At the r2SCAN meta-GGA level, orthorhombic Ti2GaGe3 (Amm2) (+1.6% biaxial strain in the (001) plane) shows a longest Ge–X distance (X = first-shell neighbor) of 3.218 Å and a strain perpendicular to the (001) plane of -0.939 %.